Simulation summary

compound, space group, case, theory, remark, dissolution energy neglecting zero-point vibrations [eV], solution energy including r2SCAN zero-point energy [eV]
zirconium disilicide (ZrSi2), Cmcm, "bound S–vacancy pair, with the vacancy on the Si site,, minimum-energy V_Si site, S neighbors: 8 Si + 4 Zr, incl. E_f(V_Si), μ_S from H2S consumed and H2 formed, μ_Si from elemental Si", r2SCAN+rVV10 on rescaled r2SCAN geometries, not checked against measurements, 0.42, 0.32